HSE06 on r2SCAN geometries predicts that Si on Al's site at the threading mixed (a+c) dislocation in AlN (P63mc) (Burgers vector 1/3⟨11-23⟩, line along [0001], glide plane (1-100), lowest core structure found, one defect per 10.0 Å of line) (remark: the same calculation in r2SCAN missed its lab check in Si; may not be converged with the cell's size) has a segregation energy to the dislocation for charge state +1, sign chosen so that positive means attraction of 0.62 eV.
RPBE on PBEsol geometries predicts that Mg substituting for Ru at an ⟨a⟩-type edge dislocation on the prismatic plane in ruthenium (Ru) (P63/mmc, hexagonal) (Burgers vector 1/3⟨11-20⟩, line along [0001], glide plane (1-100), one defect per 8.5 Å of line) (remark: the same calculation in r2SCAN missed its lab check in other metals) has a binding energy to the dislocation (positive = attractive) of 1.77 eV.
DFT (r2SCAN) gives V_Ge at the Lomer dislocation core in germanium (Ge) (Fd-3m, cubic) (Burgers vector 1/2⟨110⟩, line along ⟨110⟩, glide plane (001), core structure: 5/7 ring, one defect per 16.1 Å of line) (remark: this method missed its lab check in Si; the clean dislocation would itself be charged; the crystal between the cell's cores is strongly sheared) a segregation energy to the dislocation for charge state 0, sign chosen so that positive means attraction of 1.33 eV.
DFT (r2SCAN) predicts that the carbon vacancy in the carbon core of the 90° basal Shockley partial dislocation in silicon carbide (SiC) (P63mc, hexagonal) (4H polytype, Burgers vector 1/3⟨1-100⟩, line along ⟨11-20⟩, glide plane (0001), core structure: glide set, with the double-period reconstruction, one defect per 12.3 Å of line) (remark: this method missed its lab check in Si) has an E_b to the dislocation (E_b > 0 attractive), E_F at midgap, q_core = 0, q_bulk = +2 of 3.63 eV, a segregation energy to the dislocation for charge state +2, sign chosen so that positive means attraction of 1.52 eV, a segregation energy to the dislocation for charge state +1, sign chosen so that positive means attraction of 2.60 eV, a segregation energy to the dislocation for charge state 0, sign chosen so that positive means attraction of 3.69 eV, a segregation energy to the dislocation for charge state -1, sign chosen so that positive means attraction of 3.78 eV and a segregation energy to the dislocation for charge state -2, sign chosen so that positive means attraction of 4.16 eV.
RPBE on PBEsol geometries gives N interstitial at the (1/2)⟨110⟩ dislocation of 60° character in copper (Cu) (Fm-3m, cubic) (Burgers vector 1/2⟨110⟩, line along ⟨110⟩, glide plane (111), one defect per 7.6 Å of line) (remark: the same calculation in r2SCAN missed its lab check) a binding energy to the dislocation (positive = attractive) of 0.37 eV.
DFT (r2SCAN) gives Lomer edge dislocation with an Cl interstitial in silicon (Si) (Fd-3m, cubic) (Burgers vector 1/2⟨110⟩, line along ⟨110⟩, glide plane (001), core structure: 5/7 ring, one defect per 15.4 Å of line) (remark: this method missed its lab check; the crystal between the cell's cores is strongly sheared) a segregation energy to the dislocation for charge state +1, sign chosen so that positive means attraction of 2.63 eV.
HSE06 on r2SCAN geometries gives H substituting for N at a mixed (a+c) threading dislocation in gallium nitride (GaN) (P63mc, hexagonal) (Burgers vector 1/3⟨11-23⟩, line along [0001], glide plane (1-100), lowest core structure found, one defect per 10.4 Å of line) (remark: the same calculation in r2SCAN missed its lab check in Si; may not be converged with the cell's size) a segregation energy to the dislocation for charge state +2, sign chosen so that positive means attraction of 3.05 eV and a segregation energy to the dislocation for charge state 0, sign chosen so that positive means attraction of 3.94 eV.
RPBE on PBEsol geometries gives substitutional V on the Ir site at the 1/2⟨110⟩ edge dislocation in iridium (Ir) (Fm-3m, cubic) (Burgers vector 1/2⟨110⟩, line along ⟨112⟩, glide plane (111), one defect per 9.4 Å of line) (remark: the same calculation in r2SCAN missed its lab check in other metals) a binding energy to the dislocation (positive = attractive) of 0.23 eV.
RPBE on PBEsol geometries gives Sn on Al's site at the 1/2⟨110⟩ edge dislocation in Al (Fm-3m) (Burgers vector 1/2⟨110⟩, line along ⟨112⟩, glide plane (111), one defect per 9.8 Å of line) (remark: the same calculation in r2SCAN missed its lab check) a binding energy to the dislocation (positive = attractive) of 0.48 eV.
DFT (PBEsol) gives substitutional Rh on the Ta site at the 1/2⟨111⟩ edge dislocation in tantalum (Ta) (Im-3m, cubic) (Burgers vector 1/2⟨111⟩, line along ⟨112⟩, glide plane (110), one defect per 8.0 Å of line) (remark: the same calculation in r2SCAN missed its lab check) a binding energy to the dislocation (positive = attractive) of 0.31 eV.
dielectric-dependent r2SCAN hybrid on r2SCAN geometries predicts that Si on As's site at the As core of the 90° Shockley partial in GaAs (F-43m) (Burgers vector 1/6⟨112⟩, line along ⟨110⟩, glide plane (111), core structure: glide set, with the double-period reconstruction, one defect per 16.0 Å of line) (remark: the same calculation in r2SCAN missed its lab check in Si; includes the potential of a charged line, which depends on the cell) has a segregation energy to the dislocation for charge state -1, sign chosen so that positive means attraction of 0.94 eV.
r2SCAN on RPBE geometries predicts that Cu_Co at a basal <a>-type edge dislocation in cobalt (Co) (P63/mmc, hexagonal) (Burgers vector 1/3⟨11-20⟩, line along ⟨1-100⟩, glide plane (0001), one defect per 8.7 Å of line) (remark: this method missed its lab check in other metals; this method wrongly puts fcc cobalt below hcp) has a binding energy to the dislocation (positive = attractive) of -0.04 eV.